With HSE06 hybrid DFT, we obtain for the F_{i}-F_{i} associate in 4H-SiC (4H polytype, charge -1, spin 1/2, about Cs symmetry, nucleus: Si with 4 C at 1.85 to 1.89 Å, 4.36 Å from the atom with the most spin, mean of 2 alike) (remark: this charge is never the stable one; the isotropic part lacks core polarization) an isotropic ²⁹Si hyperfine coupling a of -17.6 MHz and an axial ²⁹Si hyperfine coupling b (A∥ = a + 2b) of -2.16 MHz.
Calculations on the Si_{i} defect in Si (charge -1, spin 1/2, about C2v symmetry, nucleus: Si with 4 Si at 2.35 to 2.36 Å, 6.72 Å from the atom with the most spin, mean of 4 alike) with DD-PBE0 on HSE06 geometries (remark: probably depends on the cell's size; sensitive to the k-mesh; rough, as it's sensitive to the k-mesh; the isotropic part lacks core polarization) yield an isotropic ²⁹Si hyperfine coupling a of -6.14 MHz and an axial ²⁹Si hyperfine coupling b (A∥ = a + 2b) of -0.25 MHz.
With r²SCAN on HSE06 geometries, we obtain for P on N's site in β-Si3N4 (P63/m) (charge -1, spin 1/2, on the N site with 3 Si at a mean 1.74 Å, about C1 symmetry, nucleus: Si with 4 N at 1.70 to 1.74 Å, 3.19 Å from the atom with the most spin) (remark: this charge is never the stable one; the isotropic part lacks core polarization) an isotropic ²⁹Si hyperfine coupling a of -128 MHz and an axial ²⁹Si hyperfine coupling b (A∥ = a + 2b) of -6.99 MHz.
With HSE06 hybrid DFT, we obtain for Mg on Si's site in alpha-quartz SiO2 (P3221) (charge -1, spin 1/2, about C1 symmetry, nucleus: Si with 4 O at 1.57 to 1.64 Å, 3.99 Å from the atom with the most spin) (remark: HSE06, which gave the structure, may spread the hole too far; the isotropic part lacks core polarization) an isotropic ²⁹Si hyperfine coupling a of 7.64 MHz and an axial ²⁹Si hyperfine coupling b (A∥ = a + 2b) of -0.89 MHz.
With PBEsol on HSE06 geometries, we obtain for the H_{i}-B_{Ge} associate in zinc-blende SiGe (an ordered alloy, charge -1, spin 1/2, about C3v symmetry, nucleus: Si with 4 Ge at 2.40 Å, 8.09 Å from the atom with the most spin, mean of 3 alike) (remark: this charge is never the stable one; probably depends on the cell's size; the isotropic part lacks core polarization) an isotropic ²⁹Si hyperfine coupling a of -16.7 MHz and an axial ²⁹Si hyperfine coupling b (A∥ = a + 2b) of -0.59 MHz.